According to r2SCAN+SOC, Ru6TiSi5 (Cmmm) has a density of states within about 0.4 eV of the Fermi energy of 0.167 states/eV per atom.
According to DFT-PBEsol, RuTa15 (Pm-3m) (at 2.5 GPa) has a density of states within about 0.4 eV of the Fermi energy of 1.135 states/eV per atom.
According to DFT-r2SCAN, Pb2Mn2Ba (I4/mmm) has a calculated electronic band gap of 0.00 eV.
At the vdW-DF-C09 level, GaScHf6N (P3m1) shows a density of states within about 0.2 eV of the Fermi energy of 0.969 states/eV per atom.